Calculated properties

Ga<sub>2</sub>BaSi<sub>2</sub> (Cmcm, orthorhombic), (110) surface plane, 11.9 Å thick film by DFT-HSE06 (remark: doubtful) → density of states within about 0.2 eV of the Fermi level 0.219 states/eV per atom
NiCo<sub>2</sub>Ru (P-6m2, hexagonal), (11-20) surface plane, 5.1 Å thick film by DFT-PBEsol → density of states within about 0.2 eV of the Fermi level 1.548 states/eV per atom, spin polarisation near the Fermi level -43.93 %, largest spin moment on one atom 1.816 μB
AlPt<sub>2</sub>Ti (P4/mmm, tetragonal) by DFT-PBEsol → density of states within about 0.2 eV of the Fermi level 0.672 states/eV per atom, mean Fermi velocity 3.635 10⁵ m/s, shear modulus (Hill average) 76.39 GPa, Young's modulus (Hill average) 204.4 GPa, elastic constant C11 278.6 GPa, elastic constant C12 155.2 GPa
RhZnSb (F-43m), (110) surface, 12.8 Å film by DFT-r2SCAN → density of states within about 0.2 eV of the Fermi level 0.505 states/eV per atom
Al<sub>4</sub>Cr<sub>2</sub>Zr (I4/mmm, tetragonal), (101) surface plane, 11.8 Å thick film by DFT (LDA) → density of states within about 0.2 eV of the Fermi level 0.707 states/eV per atom
Ni<sub>5</sub>Sc<sub>4</sub>Ca (P4/mmm, tetragonal), (110) surface plane, 4.5 Å thick film by DFT-HSE06 → density of states within about 0.2 eV of the Fermi level 0.546 states/eV per atom
In<sub>2</sub>ZnPd<sub>8</sub> (C2/m, monoclinic), (110) surface plane, 3.9 Å thick film by WC → density of states within about 0.2 eV of the Fermi level 0.559 states/eV per atom
Zn<sub>3</sub>YCa<sub>2</sub>, (110) surface slab, film thickness ~8 Å by DFT-r2SCAN → density of states within about 0.2 eV of the Fermi level 0.907 states/eV per atom